First-principles data

LDA gives Ti3VSi8 (space group Amm2) a D(E) averaged from about 0.4 eV below to about 0.4 eV above EF of 0.367 states/eV per atom.

PET-OMAD-S+D3(BJ) (machine-learned potential) predicts that rutile TiO2 (space group P42/mnm) (+1.8% shear strain between [110] and [001]) has a lowest optical-branch frequency at the BZ center (negative for an imaginary mode) of 58.22 cm-1.

WC predicts that MnZn (space group Pm-3m) has a formation energy per atom of 0.1 eV/atom.

PBEsol gives Fe6CoPt (space group P4/mmm) a D(E) averaged from about 0.2 eV below to about 0.2 eV above EF of 0.612 states/eV per atom, a DOS spin polarization near EF of -42.27 % and a largest local spin magnetic moment μ_spin of 2.787 μ_B.

PBE gives Cr4AlPbC2 (space group P-6m2) a D(E) averaged from about 0.2 eV below to about 0.2 eV above EF of 0.920 states/eV per atom, a DOS spin polarization near EF of 9.69 % and a largest local spin magnetic moment μ_spin of 0.716 μ_B.

B3LYP predicts that ordered W0.5Mo0.5S0.5Se1.5 (space group P3m1) (uniaxial [11-20] strain of -1%) has a calculated min. direct gap of 1.933 eV.

PET-MAD-S 1.6 (machine-learned potential) predicts that Na4AuBiS4 (space group C2/m) has a V/N of 24 Å^3/atom.

PBEsol predicts that YSc6InN8 (space group C2/m) (pressure: 9 GPa) has a V/N of 11 Å^3/atom.

r2SCAN predicts that Zn2As2O7 (space group C2/m) (-1% uniaxial strain along [010]) has a calculated band gap of 2.7 eV.

HSE06@PBE predicts that Ga3P2N (space group Cmc21) (uniaxial [001] strain of +2.4%) has a calculated min. direct gap of 2.394 eV.

PBE gives AlB2-type NbB2 (space group P6/mmm) (at 10 GPa) a volume strain εV of -3.212 %.

PBEsol gives ordered Hg0.5Zn0.5Te (space group R3m) a lowest optical-branch frequency at the BZ center (negative for an imaginary mode) of 26.79 cm-1.